According to DFT-r2SCAN, the (110) facet of orthorhombic ZnIn2GeN4 [#31] has an adsorption energy of undissociated H2O with the run's XC functional of -1.38 eV.